Computed values

Task: estimate the hybrid DFT (HSE06) result for the (100) surface of iridium vanadium oxide (IrV3O9) in C2/c (terminated by a half layer of Ir, with O beneath, from the bulk band edges).
Answer: conduction band minimum below the vacuum level 5.62 eV

Q: What does DFT (r2SCAN) give for the (20-1) surface of NbO2 (niobium(IV) oxide) in C2/m (O-terminated, with Nb and O beneath)?
A: The surface energy is 1.57 J/m2.

Task: estimate the DFT (r2SCAN) result for the neutral point defect v_Al in L21 Co2FeAl (in the aluminum-rich limit) (remark: ends as Co on Al's site beside a vacancy of Co).
Answer: unrelaxed defect formation energy 4.34 eV and net moment change 3 μ_B

Task: estimate the DFT (r2SCAN) result for an isolated Se solute atom in TiS (titanium monosulphide) in P-6m2 (remark: it replaces S).
Answer: solution energy referenced to the solute chemical potential at saturation 0.17 eV and volume change ΔV 4.6 Å³ per solute atom

Q: What does r²SCAN with HSE06 band edges give for the point defect Mg_Y in barium yttrium oxide (Ba3Y2O6) in I4/mmm?
A: The emission linewidth at 300 K for electron capture by the 0 charge state is 0.63 eV.

Task: estimate the DFT (r2SCAN) result for the (110) surface of MnAl12 in Im-3 (ending in Al over 2 Al).
Answer: local magnetic moment of the topmost Mn atoms 2.45 μ_B

Q: What does DFT (r2SCAN) give for the (01-12) surface of barium nickel cobalt oxide (BaNiCo3O8) in R-3m (terminated by 2 O, with BaNiCo beneath)?
A: The vacuum work function is 4.49 eV.

Task: estimate the r²SCAN+rVV10 result for InGeF5 in C2/m.
Answer: exfoliation energy of the unrelaxed monolayer 138.5 meV/Å², interlayer spacing in the crystal 3.26 Å and closest interlayer contact distance 2.43 Å

Task: estimate the DFT (r2SCAN) result for the (001) surface of LuTaO4 (lutetium orthotantalate) in I4_1/a (terminated by 2 O, with LuTa beneath).
Answer: surface energy 1.09 J/m2

Task: estimate the hybrid DFT (HSE06) result for the point defect Zn_Y in cubic yttrium(III) oxide (remark: some electrons of Zn_Y(-3) may be the host's own; shallow levels aren't counted).
Answer: minimum stable charge -3 e

Task: estimate the DFT (r2SCAN) result for the (11-1) surface of Cu2Ga2TeSe3 in C2 (ending in Cu over GaSe2 and, on the other side, ending in CuGaTeSe over GaSe2).
Answer: average surface energy of the two slab faces 0.39 J/m2 and half the trace of the mean surface stress tensor (tensile positive) 0.5 N/m

Q: What does hybrid DFT (HSE06) give for the point defect As_S in AlPS4 (aluminium thiophosphate) in P-42c?
A: The transition level ε(0/+1) measured from the VBM is 1.00 eV, the transition level ε(0/+1) measured down from the CBM is 2.73 eV, the transition level ε(−1/0) measured from the VBM is 2.16 eV and the transition level ε(−1/0) measured down from the CBM is 1.56 eV.

Q: What does r²SCAN with HSE06 band edges give for the point defect Li_Sr in Sr3Ge2B6O16 in P-1 (on the 1a site, fractional coordinates 0, 0, 0) (remark: further charges may be stable)?
A: The transition level ε(−1/0) measured from the VBM is 1.94 eV and the transition level ε(−1/0) measured down from the CBM is 4.67 eV.

Q: What does DFT (r2SCAN) give for the (100) surface of GeF3 in Fm-3m (ending in F over Ge2F4)?
A: The filled surface-state level above E_v is 0.14 eV, the energy separation of unfilled surface states below the conduction-band bottom is 0.18 eV and the mean tensile surface stress (τ_11 + τ_22)/2 is 0.4 N/m.

Q: What does r²SCAN+rVV10 with HSE06 band edges give for the point defect N_Te in Sr3Te2S in I4/mmm?
A: The transition level ε(−1/0) measured from the VBM is 1.08 eV and the transition level ε(−1/0) measured down from the CBM is 1.43 eV.

Q: What does DFT (r2SCAN) give for the (101) surface of YB in Pnma (ending in 2 Y over Y)?
A: The shift of the outer Y atoms toward the vacuum, relative to the slab midplane is -0.07 Å.